Computed values

With r2SCAN, we obtain for Hf2TiN2 [C2/m, no. 12] a mean distance from Ti to its 3 nearest neighbours of 2.057 Å.